First-principles data

Crystal  Case  Functional  Remark  Result
gaseous Ta(SH)  name: (sulfanyl)tantalum  ωB97M-V//ωB97X-D3(BJ)  not checked against measurements  E(neutral) − E(anion) at the anion's equilibrium geometry 1.03 eV
gaseous ZrCl(OEt)  name: chloro(ethoxo)zirconium  PBE0-D3(BJ)//ωB97X-D3(BJ)  not checked against measurements  E(neutral) − E(anion) at the anion's equilibrium geometry 0.93 eV
gaseous TaCl2I  name: dichloroiodotantalum  CCSD(T)//ωB97X-D3(BJ)  not checked against measurements; probably a little low, as the bonds to iodine come out too short  E(neutral) − E(anion) at the anion's equilibrium geometry 1.83 eV
gaseous n-Si4H10  name: tetrasilane  ωB97M-V//ωB97X-D3(BJ)  not checked against measurements  E(neutral) − E(anion) at the anion's equilibrium geometry 1.02 eV
gaseous PMe2(NCO)  name: (isocyanato)dimethylphosphine  B2GP-PLYP-D3(BJ)//ωB97X-D3(BJ)  not checked against measurements; the ion is at best metastable  VDE (fragmented anion, loosely held together) 4.12 eV
gaseous CF3I  name: trifluoroiodomethane  B2GP-PLYP-D3(BJ)//ωB97X-D3(BJ)  not checked against measurements; spin-contaminated  E(neutral) − E(anion) at the anion's equilibrium geometry 2.99 eV
gaseous GaH3(NMe3)  name: trihydrido(trimethylamine)gallium  r2SCAN-D4//ωB97X-D3(BJ)  not checked against measurements; the ion is at best metastable  VDE (fragmented anion, loosely held together) 1.20 eV
gaseous GaCl(NMe3)  name: chloro(trimethylamine)gallium  PBE0-D3(BJ)//ωB97X-D3(BJ)  not checked against measurements; more diffuse functions might bind the anion more; the ion is at best metastable  E(neutral) − E(anion) at the anion's equilibrium geometry 0.12 eV
gaseous Mo(NH2)  name: amidomolybdenum  B2GP-PLYP-D3(BJ)//ωB97X-D3(BJ)  not checked against measurements  E(neutral) − E(anion) at the anion's equilibrium geometry 0.52 eV
gaseous RhOF2  name: difluorooxorhodium  ωB97M-V//ωB97X-D3(BJ)  not checked against measurements; the double hybrid and the other functionals disagree  E(neutral) − E(anion) at the anion's equilibrium geometry 4.06 eV
gaseous Al(OH2)  name: aquaaluminium  ωB97M-V//ωB97X-D3(BJ)  not checked against measurements  vertical detachment energy of the rearranged anion 1.36 eV
gaseous ZnEt2(OH2)  name: aquadiethylzinc  ωB97M-V//ωB97X-D3(BJ)  not checked against measurements; the ion is at best metastable  VDE (fragmented anion, loosely held together) 0.59 eV
gaseous NiMe2  name: dimethylnickel  PBE0-D3(BJ)//ωB97X-D3(BJ)  not checked against measurements  E(neutral) − E(anion) at the anion's equilibrium geometry 1.56 eV
gaseous Fe(CO)4  name: tetracarbonyliron  r2SCAN-D4//ωB97X-D3(BJ)  not checked against measurements  E(neutral) − E(anion) at the anion's equilibrium geometry 3.10 eV
gaseous Mo(NtBu)(NMe2)2  name: (tert-butylimido)bis(dimethylamido)molybdenum  ωB97M-V//ωB97X-D3(BJ)  not checked against measurements  E(neutral) − E(anion) at the anion's equilibrium geometry 0.76 eV
gaseous B(OH2)  name: aquaboron  PBE0-D3(BJ)//ωB97X-D3(BJ)  not checked against measurements  VDE (fragmented anion, loosely held together) 2.56 eV
gaseous InMe3(NH3)  name: amminetrimethylindium  CCSD(T)//ωB97X-D3(BJ)  not checked against measurements; the ion is at best metastable  VDE (fragmented anion, loosely held together) 1.17 eV
gaseous WOCl2  name: dichlorooxotungsten  r2SCAN-D4//ωB97X-D3(BJ)  not checked against measurements  E(neutral) − E(anion) at the anion's equilibrium geometry 1.90 eV
gaseous Ta(O)H  name: hydridooxotantalum  ωB97M-V//ωB97X-D3(BJ)  not checked against measurements  E(neutral) − E(anion) at the anion's equilibrium geometry 1.41 eV
gaseous SiHF2Cl  name: chlorodifluorosilane  ωB97M-V//ωB97X-D3(BJ)  not checked against measurements; the ion is at best metastable  E(neutral) − E(anion) at the anion's equilibrium geometry 2.31 eV
gaseous Si2H5Cl  name: chlorodisilane  ωB97M-V//ωB97X-D3(BJ)  not checked against measurements  E(neutral) − E(anion) at the anion's equilibrium geometry 1.68 eV
gaseous Sn(allyl)Cl3  name: (allyl)trichlorotin  ωB97M-V//ωB97X-D3(BJ)  not checked against measurements; spin-contaminated; not a one-electron transition, so may not be a spectrum's first strong band  VDE (fragmented anion, loosely held together) 4.57 eV
gaseous CuCp(NMe3)  name: (cyclopentadienyl)(trimethylamine)copper  r2SCAN-D4//ωB97X-D3(BJ)  not checked against measurements; the ion is at best metastable  VDE (fragmented anion, loosely held together) 1.70 eV
gaseous BH(NH3)  name: amminehydridoboron  ωB97M-V//ωB97X-D3(BJ)  not checked against measurements; the ion is at best metastable  VDE (fragmented anion, loosely held together) 0.43 eV
gaseous ZrF(NMe2)  name: (dimethylamido)fluorozirconium  CCSD(T)//ωB97X-D3(BJ)  not checked against measurements  E(neutral) − E(anion) at the anion's equilibrium geometry 0.89 eV
gaseous CoH(chd)  name: (1,3-cyclohexadiene)hydridocobalt  ωB97M-V//ωB97X-D3(BJ)  not checked against measurements; a ground state's spin is unsure; spin-contaminated  E(neutral) − E(anion) at the anion's equilibrium geometry 1.16 eV
gaseous Bi(NMe2)  name: (dimethylamido)bismuth  r2SCAN-D4//ωB97X-D3(BJ)  not checked against measurements  E(neutral) − E(anion) at the anion's equilibrium geometry 1.01 eV
gaseous RuOF  name: fluorooxoruthenium  CCSD(T)//ωB97X-D3(BJ)  not checked against measurements; a ground state's spin is unsure; spin-contaminated  E(neutral) − E(anion) at the anion's equilibrium geometry 2.73 eV
gaseous MoO(acac)  name: (acetylacetonato)oxomolybdenum  r2SCAN-D4//ωB97X-D3(BJ)  not checked against measurements  E(neutral) − E(anion) at the anion's equilibrium geometry 1.02 eV
gaseous Mo(CO)2  name: dicarbonylmolybdenum  PBE0-D3(BJ)//ωB97X-D3(BJ)  not checked against measurements  E(neutral) − E(anion) at the anion's equilibrium geometry 1.41 eV
gaseous WO  name: tungsten monoxide  ωB97M-V//ωB97X-D3(BJ)  not checked against measurements; includes a large, rough spin-orbit shift  E(neutral) − E(anion) at the anion's equilibrium geometry 1.12 eV
gaseous TaCl3  name: tantalum trichloride  ωB97M-V//ωB97X-D3(BJ)  not checked against measurements; a ground state's spin is unsure  E(neutral) − E(anion) at the anion's equilibrium geometry 1.76 eV